Calculated properties

* bare buckled-dimer Si(100)-p(2×2) + H (3.4 nm⁻²), recoil ejection of H from the surface, kick along the outward normal to the H atom, which has 1 H-Si bond to the surface and is outermost, 1.18 nm² cell at 0 K, one trajectory after a recoil of 3.7 eV: r2SCAN molecular dynamics rise of the H (at 2.14 fs) 0.53 Å, rise of the H (at 4.94 fs) 1.05 Å, rise of the H (at 9.13 fs) 1.56 Å, rise of the H (at 15.1 fs) 2.05 Å